crystal & symmetry & case & method & result \\
\hline
titanium oxide (Ti₄O) & Pmmm, No. 47 & - & isotropic Eliashberg theory in r²SCAN & superconducting temperature by isotropic Eliashberg theory 0.3 K \\
CsY(SeO₃)₂ & Pa3̄, No. 205 & (100)-oriented surface & r2SCAN meta-GGA & surface energy 0.6 J/m2 \\
SrB₂S₄ & P2₁/c, No. 14 & - & r2SCAN meta-GGA & energy of formation -1.1 eV/atom \\
calcium dysprosium scandium selenide (CaDyScSe₄) & Pnma, No. 62 & - & r2SCAN meta-GGA & energy of formation -2.1 eV/atom \\